{"formula": "PrAg7O12", "sg": "Im-3", "case": "ε_[110] = +1.5%, uniaxial", "xc": "DFT (PBEsol)", "atomic volume [A^3/atom]": 12.0}
{"formula": "C10H2F4O2S", "sg": "P-1", "case": "at a pressure of 4 GPa", "xc": "GW (G0W0 from r2SCAN)", "computed Eg^dir [eV]": 5.449}
{"formula": "Hf2PtNiGe2", "sg": "R3m", "xc": "DFT (LDA)", "atomic volume [A^3/atom]": 17.2}
{"formula": "Pd2Ni3GeSi3", "sg": "Amm2", "case": "sheared by +2.4% between the [010] and [100] axes", "xc": "DFT (r2SCAN)", "remark": "doubtful", "electronic DOS in a window of about ±0.2 eV centered on the Fermi energy [states/eV per atom]": 0.324}
{"formula": "FePt2Ga", "sg": "I4/mmm", "case": "ε_[001] = -1%, uniaxial", "xc": "DFT (PBEsol)", "computed band gap [eV]": 0.00}
{"formula": "RbAuH2S2", "sg": "Pm", "xc": "rev-vdW-DF2", "remark": "doubtful", "mh* (harmonic average over directions) [mₑ]": 3.270}
{"formula": "Ba2SrLu4O9", "sg": "R32", "case": "at a pressure of 15 GPa", "xc": "hybrid DFT (HSE06)", "computed Eg^dir [eV]": 4.907}
{"formula": "Mg2PdAl", "sg": "P4/mmm", "xc": "DFT (LDA)", "electronic DOS in a window of about ±0.2 eV centered on the Fermi energy [states/eV per atom]": 0.349, "⟨vF⟩ [10⁵ m/s]": 9.116}
{"formula": "SbMnSe5", "sg": "P2_1/m", "xc": "r2SCAN+rVV10", "atomic volume [A^3/atom]": 24.8}
{"formula": "ordered Cd0.2Mg0.8O", "sg": "I4/mmm", "xc": "mTASK", "computed Eg^dir [eV]": 4.686}
{"formula": "Mn2ZnGa", "sg": "P4/mmm", "xc": "DFT (PBEsol)", "heat of formation [eV atom⁻¹]": -0.06}
{"formula": "Cd3Hg2ZnTe6", "sg": "P3m1", "xc": "DFT (PBEsol)", "remark": "without LO-TO splitting", "highest optical phonon frequency at Γ [cm-1]": 180}